Simulation summary

- Na4B2O5 in #15, electron carriers: HSE06 + spin-orbit coupling highest power factor over relaxation time (300 K) 3.0 ×10¹⁰ W/(m K² s), highest power factor over relaxation time (600 K) 8.5 ×10¹⁰ W/(m K² s), highest power factor over relaxation time (900 K) 15 ×10¹⁰ W/(m K² s)